First-principles data

RuSc<sub>3</sub>C<sub>4</sub> (C2/m)
functional: PBE
formation energy: -0.5 eV per atom

Gd<sub>4</sub>C<sub>2</sub>H<sub>2</sub>Se (R-3m)
functional: r2SCAN
largest atomic moment: 6.95 μB
magnetisation: 0.00 T
lead of parallel spins over the best other order: -1 meV per magnetic atom

CrOF (Pnma)
functional: r²SCAN+U fit to orders, Monte Carlo
Néel temperature by the fit to orders: 35 K

SrSi<sub>2</sub>O<sub>5</sub> (C2/c)
functional: PBE
net magnetic moment: 0.0 μB per atom

SrLiCl<sub>3</sub> (P6<sub>3</sub>/m)
functional: HSE06
calculated least direct gap: 6.99 eV

ZrOsH3 (Cmcm)
functional: r2SCAN
volume: 9 Å³ per atom

Co<sub>4</sub>Cr<sub>2</sub>GeTe (P4/mmm)
functional: PBE
net magnetic moment: 1.2 μB per atom

Ni<sub>6</sub>Bi<sub>2</sub>O<sub>11</sub> (P-1)
functional: r²SCAN+U
calculated band gap: 0.6 eV